Computed values

* orthorhombic PuZnTlTe3 (Cmcm): r2SCAN+rVV10 magnetisation 0.30 T
* Li2UPu3S6 (C2/m): r²SCAN states at Fermi level with spin-orbit coupling 0.40 per eV per atom
* orthorhombic iron arsenic sulfide (Pmn2_1): r²SCAN resistivity times mean free path along worst axis 204 ×10⁻¹⁶ Ω m²
* BaYMg6 (P-6m2): r²SCAN bulk modulus 31 GPa
* In6Bi (R-3): r²SCAN colour CIELAB (L*) 94, colour CIELAB (a*) 0.00, colour CIELAB (b*) 0.00, colour CIELAB (C*) 1
* tetragonal Ru5Sc2B2As (P4/mbm): r²SCAN electrons per atom (filled shells, Sc 3d) 1.8, band centre from the Fermi level (filled shells, Sc 3d) -2.22 eV, electrons per atom (filled shells, Ru 4d) 7.3, band centre from the Fermi level (filled shells, Ru 4d) -2.46 eV, electrons per atom (filled shells, B 2p) 2.4, band centre from the Fermi level (filled shells, B 2p) -3.92 eV
* rhombohedral BeLi4N2 (R-3m): r²SCAN electrons per atom (filled shells, N 2p) 4.7, band centre from the valence band top (filled shells, N 2p) -1.76 eV
* triclinic Bi8La10O27 (P1): r²SCAN hydrostatic bulk modulus 59.4 GPa